DFT results

formula  space group  system  functional  remark  result
Cs2Sn(NH2)6  P-3  Cs vacancy  DFT-HSE06  further charges may be stable  charge-state transition level (0/-) referenced to the VBM 0.97 eV; charge-state transition level (0/-) under the CBM 3.27 eV
ZnGaAlTe4  I-4  (110) surface, ending in half a plane of GaTe2 over Te  r2SCAN+rVV10  -  averaged surface energy E_surf 0.59 J m-2; occupied surface-state level above the bulk VBM 0.48 eV; tensile surface stress averaged over both faces and all in-plane directions 0.1 N/m
silicon  -  substitutional arsenic atom neighboring a substitutional germanium atom  DFT-HSE06  -  total magnetisation (charge state +1) 0 μ_B
bixbyite scandia  -  Hᵢ diffusion, charge state +1  DFT-r2SCAN  this method missed its lab check  ΔE_m for three-dimensional migration 0.93 eV
InBa₂SbSe₅  Cmc2₁  hydrogen in an interstitial position, Δμ at the growth limit of lowest defect ΔH_f  r2SCAN+rVV10 with HSE06 band edges  By its imaginary polar vibration the perfect crystal would distort at 0 K, and these numbers are for the undistorted form  defect formation energy of the +1 charge state for E_F at the valence band edge 0.49 eV; defect formation energy of the -1 charge state for E_F at the valence band edge 2.54 eV
Ni₂La₂O₅  C2/c  neutral lanthanum-site vacancy, under lanthanum-rich conditions  r2SCAN+U  -  total magnetic moment change ΔM 1 μ_B
Pt₃Sc₂Si₂  Pbam  Pt–Si exchange defect, charge: 0  DFT-r2SCAN  -  formation energy of a close antisite pair 2.41 eV
Al8SbAs7  F-43m  As vacancy, site 24g at 0.5 0.25 0.25, in the growth that favours it most  r2SCAN with HSE06 band edges  -  defect formation energy of the +1 charge state for E_F at the valence band edge 1.87 eV; defect formation energy of the 0 charge state for E_F at the valence band edge 2.92 eV; defect formation energy of the -1 charge state for E_F at the valence band edge 3.98 eV
Cu₂SiSe₃  Cmc2₁  (010) facet, outermost layer Cu₂SiSe₃, subsurface Cu₂SiSe₃, from the bulk band edges  DFT-r2SCAN  -  ionization potential (IP) 5.11 eV
PdGeTe₄  Cmc2₁  -  r2SCAN+rVV10  -  centre-to-centre layer separation in the crystal 7.85 Å; shortest interlayer contact 3.42 Å
LiNbO3-type magnesium titanate  R3c  substitutional niobium on the titanium site  DD-RSH-CAM  -  charge-state transition level (+/0) referenced to the VBM 4.98 eV; charge-state transition level (+/0) under the CBM 1.48 eV
Nb₂Ba₂O₇  Cmc2₁  (010) facet, outermost layer O, subsurface BaO  DFT-r2SCAN  -  surface energy per unit area 0.34 J m-2
wurtzite magnesium telluride  -  substitutional antimony on the tellurium site  DFT-HSE06  further charges may be stable  charge-state transition level (3+/+) referenced to the VBM 0.27 eV; charge-state transition level (3+/+) under the CBM 3.11 eV; charge-state transition level (+/0) referenced to the VBM 0.75 eV; charge-state transition level (+/0) under the CBM 2.63 eV; charge-state transition level (0/-) referenced to the VBM 1.11 eV; charge-state transition level (0/-) under the CBM 2.27 eV
alpha-quartz GeO2  P3121  Al on Ge's site  DFT-HSE06  -  charge-state transition level (+/0) referenced to the VBM 0.51 eV; charge-state transition level (+/0) under the CBM 4.95 eV; charge-state transition level (0/-) referenced to the VBM 1.45 eV; charge-state transition level (0/-) under the CBM 4.02 eV
AgTlTe  Pnma  (100) facet, outermost layer Te, subsurface Ag  r2SCAN+rVV10  -  surface energy per unit area 0.50 J m-2
Sr2YGaTe5  Cmc21  (100) surface, ending in Sr2YGaTe5 over Sr2YGaTe5, from the bulk band edges  r2SCAN+rVV10  -  ionization potential (IP) 4.92 eV